Simulation summary

1. InGaLu2O6 in C2/m: TM (remark: doubtful: it includes the strain energy of another functional's geometry) mixing energy relative to GaLuO3 and InLuO3 in the Cmcm structure 11.27 meV per atom